{"compound": "low-density a-InGaZnO4 model with ρ = 4.75 g·cm⁻³", "system": "In atom (neighbours O at 2.12, 2.13, 2.27 and 2.28 Å; nearest metal Ga at 3.02 Å; 3.41 Å from the defect) with the most spin in its sphere at an O vacancy holding one H (charge 0; as H on metal; the missing O was bonded to 2 In and 1 Ga; nearest metals Ga at 1.7 Å, In at 2.7 Å, Zn at 3.3 Å, Ga at 3.3 Å and In at 3.4 Å)", "method": "HSE06 on r²SCAN geometries", "remark": "not checked against measurements; a learned potential made the glass; this method's Ga and In couplings were 30 to 70% too small in two measured radicals; the isotropic part lacks core polarization", "isotropic hyperfine interaction with the indium-115 nucleus [MHz]": 7245, "weakest principal hyperfine coupling to the indium-115 nucleus [MHz]": 7139, "¹¹⁵In HFCC (intermediate-magnitude principal component) [MHz]": 7142, "largest-magnitude eigenvalue of the In-115 hyperfine matrix [MHz]": 7453}